Calculated properties

DFT-r2SCAN gives the TlBa$_2$PCl$_2$(11$\bar{2}$0) surface (space group P$\bar{6}$m2) (8.9 Å thick film) an average nearest-neighbor distance ⟨d$_{NN}$⟩ of 3.024 Å, a geometric slab thickness excluding atomic radii of 6.636 Å and a minimum nearest-neighbour distance of 2.914 Å.
DFT-PBEsol predicts that a slab model of the (100) surface of TaTiSi (thickness ≈ 11 Å, indices referred to the ordered cell, Zr substituted for the outermost Ti) has an average nearest-neighbor distance ⟨d$_{NN}$⟩ of 2.595 Å, a thickness t measured between outermost atomic centres of 9.820 Å and a nearest-neighbour separation between a substitutional atom and the host film of 2.741 Å.
DFT-r2SCAN gives the Ga$_2$NiRhSr(100) surface (space group I$\bar{4}$m2) (6.2 Å thick film) an average nearest-neighbor distance ⟨d$_{NN}$⟩ of 2.544 Å, a geometric slab thickness excluding atomic radii of 4.386 Å and a minimum nearest-neighbour distance of 2.324 Å.
DFT-r2SCAN predicts that the (100) surface of AgIn8 (space group I4/mmm) (9.8 Å film) has an average nearest-neighbor distance ⟨d$_{NN}$⟩ of 3.060 Å, a geometric slab thickness excluding atomic radii of 8.040 Å and a minimum nearest-neighbour distance of 2.996 Å.
DFT-HSE06 predicts that the (100) surface of Ga5PSb4 (space group Imm2) (8.5 Å film) has an average nearest-neighbor distance ⟨d$_{NN}$⟩ of 2.527 Å, a geometric slab thickness excluding atomic radii of 7.110 Å and a minimum nearest-neighbour distance of 2.330 Å.
DFT-r2SCAN predicts that the CuAg$_2$(001) surface (space group P4/nmm) (11.1 Å thick film) has an average nearest-neighbor distance ⟨d$_{NN}$⟩ of 2.672 Å, a geometric slab thickness excluding atomic radii of 8.935 Å and a minimum nearest-neighbour distance of 2.447 Å.
r²SCAN+D3(BJ) predicts that an ultrathin sheet of PtSSe (space group P$\bar{3}$m1) (layer count 3) has an average nearest-neighbor distance ⟨d$_{NN}$⟩ of 2.438 Å, a thickness t measured between outermost atomic centres of 13.14 Å and an average interlayer spacing of 5.291 Å.
DFT-PBEsol predicts that a slab model of the (001) surface of Al$_5$Se$_8$ (about 10 Å thick, with tellurium in place of the outermost selenium) has an average nearest-neighbor distance ⟨d$_{NN}$⟩ of 2.465 Å, a thickness t measured between outermost atomic centres of 8.911 Å and a nearest-neighbour separation between a substitutional atom and the host film of 2.665 Å.
DFT-r2SCAN predicts that the RhRuTe$_4$(001) surface (space group P2$_1$/c) (12.8 Å thick film) has an average nearest-neighbor distance ⟨d$_{NN}$⟩ of 2.614 Å, a geometric slab thickness excluding atomic radii of 11.36 Å and a minimum nearest-neighbour distance of 2.515 Å.
DFT-HSE06 gives the AlCd$_2$AgSe$_4$(100) surface (space group I$\bar{4}$2m) (6.0 Å thick film) an average nearest-neighbor distance ⟨d$_{NN}$⟩ of 2.430 Å, a geometric slab thickness excluding atomic radii of 6.156 Å and a minimum nearest-neighbour distance of 2.324 Å.
DFT-r2SCAN predicts that the Al$_3$AuLa$_3$Si$_2$(10$\bar{1}$0) surface (space group P$\bar{6}$2m) (12.5 Å thick film) has an average nearest-neighbor distance ⟨d$_{NN}$⟩ of 2.778 Å, a geometric slab thickness excluding atomic radii of 11.72 Å and a minimum nearest-neighbour distance of 2.534 Å.
DFT-r2SCAN gives the Ti$_2$Ge(101) surface (space group I4/mcm) (15.6 Å thick film) an average nearest-neighbor distance ⟨d$_{NN}$⟩ of 2.612 Å, a geometric slab thickness excluding atomic radii of 14.20 Å and a minimum nearest-neighbour distance of 2.534 Å.
DFT-r2SCAN gives the (111) surface of Cu3Si (space group Pm-3m) (4.2 Å film) an average nearest-neighbor distance ⟨d$_{NN}$⟩ of 2.509 Å, a geometric slab thickness excluding atomic radii of 2.120 Å and a minimum nearest-neighbour distance of 2.509 Å.
DFT-PBEsol predicts that the Al$_3$CuFe$_2$(110) surface (space group P4/mmm) (6.1 Å thick film) has an average nearest-neighbor distance ⟨d$_{NN}$⟩ of 2.459 Å, a geometric slab thickness excluding atomic radii of 4.352 Å and a minimum nearest-neighbour distance of 2.400 Å.
DFT-r2SCAN gives the Y$_3$C$_2$(11$\bar{2}$0) surface (space group R$\bar{3}$m) (3.6 Å thick film) an average nearest-neighbor distance ⟨d$_{NN}$⟩ of 2.232 Å, a geometric slab thickness excluding atomic radii of 1.795 Å and a minimum nearest-neighbour distance of 2.192 Å.
DFT-HSE06 gives the Ca$_2$SrTe$_3$(010) surface (space group Immm) (12.8 Å thick film) an average nearest-neighbor distance ⟨d$_{NN}$⟩ of 3.189 Å, a geometric slab thickness excluding atomic radii of 9.937 Å and a minimum nearest-neighbour distance of 3.130 Å.
DFT-PBEsol predicts that the (110) surface of Ta2WMn (space group Fm-3m) (8.8 Å film) has an average nearest-neighbor distance ⟨d$_{NN}$⟩ of 2.642 Å, a geometric slab thickness excluding atomic radii of 6.593 Å and a minimum nearest-neighbour distance of 2.609 Å.
DFT-r2SCAN gives the (010) surface of Ca3Pt4Si2 (space group C2/m) (8.5 Å film) an average nearest-neighbor distance ⟨d$_{NN}$⟩ of 2.514 Å, a geometric slab thickness excluding atomic radii of 6.511 Å and a minimum nearest-neighbour distance of 2.304 Å.
DFT-r2SCAN predicts that the (100) surface of Cd2OSe (space group Cmc21) (5.6 Å film) has an average nearest-neighbor distance ⟨d$_{NN}$⟩ of 2.237 Å, a geometric slab thickness excluding atomic radii of 4.292 Å and a minimum nearest-neighbour distance of 2.003 Å.
DFT-r2SCAN gives the La$_3$PAs$_2$(100) surface (space group Immm) (8.6 Å thick film) an average nearest-neighbor distance ⟨d$_{NN}$⟩ of 2.896 Å, a geometric slab thickness excluding atomic radii of 6.386 Å and a minimum nearest-neighbour distance of 2.854 Å.
DFT-HSE06 gives the Zn$_3$CdS$_4$(11$\bar{2}$0) surface (space group R3m) (5.8 Å thick film) an average nearest-neighbor distance ⟨d$_{NN}$⟩ of 2.311 Å, a geometric slab thickness excluding atomic radii of 4.456 Å and a minimum nearest-neighbour distance of 2.251 Å.
DFT-PBEsol gives the scheelite samarium vanadate(001) surface (11.3 Å thick film) an average nearest-neighbor distance ⟨d$_{NN}$⟩ of 1.820 Å, a geometric slab thickness excluding atomic radii of 10.26 Å and a minimum nearest-neighbour distance of 1.682 Å.
DFT-r2SCAN predicts that the NbGe(001) surface (space group P2$_1$3) (15.3 Å thick film) has an average nearest-neighbor distance ⟨d$_{NN}$⟩ of 2.633 Å, a geometric slab thickness excluding atomic radii of 13.70 Å and a minimum nearest-neighbour distance of 2.606 Å.
DFT-r2SCAN predicts that the (001) surface of MgRuO4 (space group P2/c) (5.0 Å film) has an average nearest-neighbor distance ⟨d$_{NN}$⟩ of 1.811 Å, a geometric slab thickness excluding atomic radii of 4.210 Å and a minimum nearest-neighbour distance of 1.736 Å.
DFT-PBEsol gives the (10-10) surface of Mg2MnPd3 (space group P-3m1) (3.8 Å film) (remark: not the ground state) an average nearest-neighbor distance ⟨d$_{NN}$⟩ of 2.547 Å, a geometric slab thickness excluding atomic radii of 2.937 Å and a minimum nearest-neighbour distance of 2.463 Å.
DFT-r2SCAN predicts that the (010) surface of ZrPdGe (space group P21/m) (3.9 Å film) has an average nearest-neighbor distance ⟨d$_{NN}$⟩ of 2.574 Å, a geometric slab thickness excluding atomic radii of 3.287 Å and a minimum nearest-neighbour distance of 2.491 Å.
DFT-r2SCAN gives the CuNiZr$_2$(010) surface (space group P2$_1$/m) (6.2 Å thick film) an average nearest-neighbor distance ⟨d$_{NN}$⟩ of 2.575 Å, a geometric slab thickness excluding atomic radii of 4.388 Å and a minimum nearest-neighbour distance of 2.480 Å.
DFT-r2SCAN predicts that the SnRh$_3$(100) surface (space group I4/mmm) (4.0 Å thick film) has an average nearest-neighbor distance ⟨d$_{NN}$⟩ of 2.629 Å, a geometric slab thickness excluding atomic radii of 2.405 Å and a minimum nearest-neighbour distance of 2.591 Å.
DFT-PBEsol predicts that a slab model of the (10$\bar{1}$0) surface of Zn$_2$Ni$_6$Ge (thickness ≈ 12 Å, indices referred to the ordered cell, Au substituted for the outermost Ni) has an average nearest-neighbor distance ⟨d$_{NN}$⟩ of 2.403 Å, a thickness t measured between outermost atomic centres of 10.90 Å and a nearest-neighbour separation between a substitutional atom and the host film of 2.629 Å.
DFT-r2SCAN gives the AgAu$_5$Pd$_6$(001) surface (space group P2/m) (13.7 Å thick film) an average nearest-neighbor distance ⟨d$_{NN}$⟩ of 2.822 Å, a geometric slab thickness excluding atomic radii of 11.63 Å and a minimum nearest-neighbour distance of 2.812 Å.
DFT-PBEsol predicts that the Ga$_2$Ni$_3$Mn(10$\bar{1}$0) surface (space group P$\bar{3}$m1) (10.5 Å thick film) has an average nearest-neighbor distance ⟨d$_{NN}$⟩ of 2.411 Å, a geometric slab thickness excluding atomic radii of 9.296 Å and a minimum nearest-neighbour distance of 2.308 Å.
DFT-PBEsol predicts that the CsCl$_2$(010) surface (space group C2/m) (4.7 Å thick film) has an average nearest-neighbor distance ⟨d$_{NN}$⟩ of 2.699 Å, a geometric slab thickness excluding atomic radii of 2.588 Å and a minimum nearest-neighbour distance of 2.168 Å.